## trigonal In<sub>2</sub>AlF<sub>9</sub> (P321)
DFT-r2SCAN results
ΔE<sub>f</sub>: -3.13 eV atom⁻¹

## tetragonal RaZn<sub>2</sub>P<sub>2</sub> (I4/mmm)
DFT-r2SCAN results
ΔE<sub>f</sub>: -0.77 eV atom⁻¹

## orthorhombic HfCoIr (Imma)
DFT-r2SCAN results
ΔE<sub>f</sub>: -0.61 eV atom⁻¹

## monoclinic CsNiFe<sub>2</sub>Cl<sub>8</sub> (C2/m)
r²SCAN+U+rVV10 results
ΔE<sub>f</sub>: -1.24 eV atom⁻¹

## orthorhombic Ra<sub>2</sub>HgF<sub>6</sub> (Immm)
DFT-r2SCAN results
ΔE<sub>f</sub>: -3.20 eV atom⁻¹

## hexagonal Y<sub>2</sub>CuGa<sub>2</sub>Ge (P-6m2)
DFT-r2SCAN results
ΔE<sub>f</sub>: -0.75 eV atom⁻¹

## rhombohedral Sc<sub>4</sub>RuCu<sub>2</sub>Al (R-3m)
DFT-r2SCAN results
ΔE<sub>f</sub>: -0.43 eV atom⁻¹

## trigonal Nb<sub>3</sub>Mn<sub>5</sub>Co<sub>3</sub>Al (P3m1)
DFT-r2SCAN results
ΔE<sub>f</sub>: -0.10 eV atom⁻¹

## Ni9IrGe2 (P4/mmm)
DFT-r2SCAN results
ΔE<sub>f</sub>: -0.12 eV atom⁻¹

## Ti3Ge2 (P4/mbm)
DFT-r2SCAN results
ΔE<sub>f</sub>: -0.70 eV atom⁻¹

## SrAgAlF6 (P-31c)
DFT-r2SCAN results
ΔE<sub>f</sub>: -3.35 eV atom⁻¹

## cubic TiRhPtCu (F-43m)
DFT-r2SCAN results
ΔE<sub>f</sub>: -0.69 eV atom⁻¹

## Sn3SbAs2 (Fmm2)
r²SCAN+rVV10 results
ΔE<sub>f</sub>: -0.05 eV atom⁻¹

## monoclinic CuInHfS<sub>3</sub> (P2<sub>1</sub>/m)
DFT-r2SCAN results
ΔE<sub>f</sub>: -1.08 eV atom⁻¹

## triclinic C<sub>13</sub>H<sub>16</sub>O<sub>2</sub> (P-1)
r²SCAN+rVV10 results
ΔE<sub>f</sub>: -0.12 eV atom⁻¹

## monoclinic BaAcF<sub>5</sub> (C2/c)
DFT-r2SCAN results
ΔE<sub>f</sub>: -4.35 eV atom⁻¹